DFT results

* AgLa2CsS4 in Cmcm: r2SCAN+rVV10 electron band mass 0.91 m_0
* Co2CaTlBr8 in P-1: r2SCAN+U+rVV10 electron band mass 3.70 m_0
* Cr2Al4Zn3O12 in C2/m: r2SCAN+U electron band mass 1.90 m_0
* Cu2La2O2SeS in P4mm: r²SCAN electron band mass 0.64 m_0
* CuYSrTe3 in P2_1/m: r2SCAN+rVV10 electron band mass 0.44 m_0
* CuNiS2O8 in P2_1/c: r2SCAN+U electron band mass 11.00 m_0
* La4Au2O9 in Pbcn: r²SCAN electron band mass 2.70 m_0
* CaTh(BO3)2 in R-3: r²SCAN electron band mass 2.60 m_0
* SrBa2B6O12 in R-3c: r²SCAN electron band mass 0.57 m_0
* Na2HPO3·5H2O in Pmn2_1: r2SCAN+rVV10 electron band mass 0.81 m_0
* CuCsF6 in R-3m: r²SCAN electron band mass 6.60 m_0
* barium hexafluoronickelate(IV) in R-3m: r2SCAN+U electron band mass 3.60 m_0
* CsHTe in Amm2: r2SCAN+rVV10 electron band mass 0.27 m_0
* C16H12Cd3N2O16 in P-1: r2SCAN+rVV10 electron band mass 4.90 m_0
* RbPaWO6 in Imma: r²SCAN electron band mass 1.00 m_0
* C16H6CoN10 in P2_1/c: r2SCAN+rVV10 electron band mass 23.00 m_0
* ammonium tetrafluorogallate in I4/mcm: r2SCAN+rVV10 electron band mass 0.52 m_0
* Gd3NbO7 in Pc: r²SCAN electron band mass 4.90 m_0
* WRb2SCl5 in I4mm: r2SCAN+U+rVV10 electron band mass 3.20 m_0
* manganese tetrafluoride in Cmce: r2SCAN+U+rVV10 electron band mass 2.50 m_0
* Au2LaO4 in I4_1/a: r²SCAN electron band mass 6.40 m_0
* FrTlBr2 in R-3m: r2SCAN+rVV10 electron band mass 0.44 m_0
* NaCs2AsO4 in P2_1/m: r²SCAN electron band mass 0.42 m_0
* WOTe7Cl5 in Pcca: r2SCAN+rVV10 electron band mass 1.90 m_0
* CoLa4O8 in C2/c: r2SCAN+U electron band mass 3.00 m_0
* C4H11N9O8 in P-1: r2SCAN+rVV10 electron band mass 38.00 m_0
* PtGeS4 in C2/m: r2SCAN+rVV10 electron band mass 0.64 m_0
* C10H17NO5S in C2: r2SCAN+rVV10 electron band mass 3.40 m_0
* LiSb3O4Br2 in Amm2: r²SCAN electron band mass 0.57 m_0
* InPbNaF6 in P4_2nm: r²SCAN electron band mass 1.50 m_0
* NbAgK2S4 in Fddd: r2SCAN+rVV10 electron band mass 1.90 m_0
* ordered InGa0.5Al0.5Se3 in C2/c: r2SCAN+rVV10 electron band mass 0.31 m_0